First-principles data

formula & space group & functional & result \\
\hline
Ba2LaAg3O6 & P4/mmm, #123 & DFT (r2SCAN) & unscreened plasma energy of free electrons 3.14 eV; least unscreened plasma energy over polarisations 0.31 eV; lowest plasmon 1.80 eV; interband onset 1.32 eV; width of clear window above plasmon 0.00 eV; sunlight absorbed by an opaque piece 70 % \\
WPt5Zn4 & P4/mmm & DFT (r2SCAN) & permittivity at 633 nm (ε1) -7.9; permittivity at 633 nm (ε2) 21 \\
Sc4GaAlN2 & P-6m2, #187 & DFT (r2SCAN) & mean Bader charge (Sc) 1.61 e; mean Bader charge (Ga) -1.27 e; mean Bader charge (Al) -1.20 e; mean Bader charge (N) -1.98 e \\
La5SeS4 & Immm & r2SCAN+rVV10 & permittivity at 633 nm (ε1) -3.0; permittivity at 633 nm (ε2) 2.0 \\